DFT results

crystal; case; method; remark; result
Si dangling bond bonded to two O atoms and one Si atom near the interface between SiO2 and Si(110); 1.4 Å into the amorphous SiO2 from interface 1, total charge 0, reaction: Si-H + NH3 → Si-NH2 + H2; HISS; "one path at one site in one model; an end point may not be fully relaxed; the path dips below its start; not checked against measurements"; EIS − [E(neutral passivated site) + E(NH3, gas)] 1.01 eV
As_2O≡Ga• near Al2O3 on cation-terminated In0.5Ga0.5As(001); 0.5 Å into the In0.5Ga0.5As from interface 2, the lower cation-terminated (001) face of In0.5Ga0.5As against Al2O3, total charge 0, reaction: Ga-H + NH3 → Ga-NH2 + H2; r2SCAN+rVV10; "one path at one site in one model; not checked against measurements"; "EIS − [E(neutral passivated site) + E(NH3, gas)] -0.58 eV; energy of the transition state with respect to a lone neutral passivated site and a free NH3 molecule 0.84 eV; E_final − [E(isolated neutral passivated site) + E(NH3, gas)] -0.36 eV"